DFT results

WC gives a sheet of Sn2SSe3 (remark: doubtful) an electron affinity of 5.3 eV. DFT-PBE predicts that an atomically thin sheet of SbAsN2 has an electron affinity of 3.0 eV. DFT-PBEsol predicts that an atomically thin sheet of Sn2GeZnO4 (remark: doubtful) has an electron affinity of 2.4 eV. DFT-PBE gives a sheet of CuInSe2 an electron affinity of 4.2 eV. DFT-r2SCAN predicts that an atomically thin sheet of VReS4 (+1.5% uniaxial strain along a shortest lattice vector) has an electron affinity of 4.7 eV. PBE0@PBE predicts that an atomically thin sheet of W2S3Se (+1% uniaxial strain along a shortest lattice vector) (remark: doubtful) has an electron affinity of 2.9 eV. DFT-PBE gives an atomically thin sheet of molybdenum trioxide (MoO3) (-1% uniaxial strain in its plane, at right angles to a shortest lattice vector) an electron affinity of 6.7 eV. HSE06@PBE predicts that an atomically thin sheet of lead bromide (PbBr2) (+1.2% biaxial strain in its plane) has an electron affinity of 4.0 eV.